[r2SCAN] BaCa2ZnSnSiO8 (P3): mean electron mass = 0.47 electron masses
[rev-vdW-DF2] La2GeCl2 (R-3m), +0.8% biaxial strain parallel to (0001): mean electron mass = 0.38 electron masses
[PBEsol] pseudowollastonite-type strontium metasilicate, under uniaxial strain of +2.4% in the [010] direction, other dimensions fixed: mean electron mass = 0.45 electron masses
[PBEsol] La2YBiO4Te2 (Amm2), uniaxial strain ε = -3% along [010]: mean electron mass = 0.97 electron masses
[PBEsol] K3Ba6SbP2O3 (C2/m): mean electron mass = 0.20 electron masses
[HSE06] Mg5ZnSe3Te3 (P3m1), +1.5% biaxial strain in the (11-20) plane: mean electron mass = 0.19 electron masses
[vdW-DF2] Sr2Sc2O5 (P4/mmm): mean electron mass = 0.78 electron masses
[TPSS] C4H11NO2Te (Pmn21): mean electron mass = 0.98 electron masses